Computed values

compound & symmetry & case & theory & remark & result \\
\hline
La4Pd2Sn5 & C2/m & (110) surface, 4.3 Å film & DFT (PBEsol) & - & density of states within about 0.2 eV of the Fermi energy 0.911 states/eV per atom \\
V4WRu & - & (110) film, about 8 Å thick, with Os for the outermost Ru & HSE12 & - & density of states within about 0.2 eV of the Fermi energy 0.517 states/eV per atom \\
Hf2MnIr & P4/mmm & (110) facet, 9.0 Å film & HSE06 hybrid DFT & doubtful & density of states within about 0.2 eV of the Fermi energy 0.250 states/eV per atom \\
ScPt2In & - & film, in (110) orientation,, about 9 Å thick, with Ga for the outermost In & DFT (PBEsol) & - & density of states within about 0.2 eV of the Fermi energy 0.424 states/eV per atom \\
BaTiBi3 & P6_3/mmc & (10-10) facet, 6.5 Å film & BEEF-vdW & - & density of states within about 0.2 eV of the Fermi energy 0.987 states/eV per atom \\
RuPt4Pd & P4/mmm & (110) facet, 3.9 Å film & DFT (PBEsol) & doubtful & density of states within about 0.2 eV of the Fermi energy 1.433 states/eV per atom \\
ZrTi2Nb2N5 & I4mm & (110) facet, 4.4 Å film & HSEsol & - & density of states within about 0.2 eV of the Fermi energy 0.288 states/eV per atom \\
Zr2Sn & P4/nmm & (100) facet, 10.2 Å film & SCAN+rVV10 & - & density of states within about 0.2 eV of the Fermi energy 1.218 states/eV per atom \\
Ti3Rh2Pt2 & C2/m & (001) surface, 12.6 Å film & SG4 & - & density of states within about 0.2 eV of the Fermi energy 0.826 states/eV per atom \\
BaRuPF & P4/nmm & (100) facet, 10.2 Å film & DFT (PBEsol) & - & density of states within about 0.2 eV of the Fermi energy 0.309 states/eV per atom \\
Y3PSe2 & - & film, in (10-10) orientation,, about 14 Å thick ({211} on the underlying cubic axes), with Sc for the outermost Y & MS-B86bl & - & density of states within about 0.2 eV of the Fermi energy 0.419 states/eV per atom \\
MnAu8Cu2 & C2/m & (001) facet, 12.1 Å film & r2SCAN meta-GGA & - & density of states within about 0.2 eV of the Fermi energy 0.298 states/eV per atom; spin polarization near the Fermi level -6.63 % \\
iron digermanide & - & film, in (100) orientation,, about 9 Å thick, with Si for the outermost Ge & HSE06 hybrid DFT & - & density of states within about 0.2 eV of the Fermi energy 0.401 states/eV per atom; spin polarization near the Fermi level 11.18 %; maximum local spin moment 2.631 μB \\
LaPdAuIn & R3m & (11-20) facet, 4.7 Å film & DFT (PBEsol) & - & density of states within about 0.2 eV of the Fermi energy 0.446 states/eV per atom \\
vanadium(II) oxide & P4/nmm & (001) facet, 17.9 Å film & HSE06 hybrid DFT & - & density of states within about 0.2 eV of the Fermi energy 0.362 states/eV per atom \\
Sc3Ir2Co & Cmmm & (010) facet, 13.4 Å film & r²SCAN+rVV10 & - & density of states within about 0.2 eV of the Fermi energy 0.545 states/eV per atom; spin polarization near the Fermi level -16.11 %; maximum local spin moment 1.554 μB \\
LuRhSn & P-62m & - & r2SCAN meta-GGA & - & density of states within about 0.2 eV of the Fermi energy 0.541 states/eV per atom \\
ordered Ta0.5Nb0.5W3 & Imm2 & (100) facet, 7.9 Å film & BEEF-vdW & - & density of states within about 0.2 eV of the Fermi energy 0.948 states/eV per atom \\
YRh2Zn4 & P4_2/mnm & (001) facet, 10.3 Å film & DFT-LDA & - & density of states within about 0.2 eV of the Fermi energy 0.442 states/eV per atom \\
V5Mo2 & - & film, in (100) orientation,, about 9 Å thick ({332} on the underlying cubic axes), with Cr for the outermost V & DFT (PBEsol) & - & density of states within about 0.2 eV of the Fermi energy 0.983 states/eV per atom \\
Mg3Y2Au4 & P-3m1 & - & r²SCAN+SOC & - & density of states within about 0.2 eV of the Fermi energy 0.507 states/eV per atom \\
Ta5Ni8 & R-3m & (10-11) facet, 8.1 Å film & DFT (PBEsol) & - & density of states within about 0.2 eV of the Fermi energy 1.061 states/eV per atom \\
BaScSi & P4/nmm & (100) surface, 4.8 Å film & WC & - & density of states within about 0.2 eV of the Fermi energy 1.704 states/eV per atom \\
Hf2NbC3 & I4/mmm & - & r2SCAN meta-GGA & - & density of states within about 0.2 eV of the Fermi energy 0.217 states/eV per atom \\